First-principles data

r2SCAN run on Sc2MgRh (space group Immm) finished: intraband plasma frequency = 3.22 eV, root mean square (RMS) electron velocity on the Fermi surface = 4.09 ×10⁵ m/s, product of resistivity and mean free path = 21.1 ×10⁻¹⁶ Ω m², min. plasma freq. = 2.92 eV, maximum plasma frequency = 3.39 eV, ρλ along the most favorable axis = 17.9 ×10⁻¹⁶ Ω m²
r2SCAN run on NiIr2S4 (space group Fd-3m) finished: intraband plasma frequency = 1.48 eV, root mean square (RMS) electron velocity on the Fermi surface = 1.82 ×10⁵ m/s, product of resistivity and mean free path = 43.2 ×10⁻¹⁶ Ω m²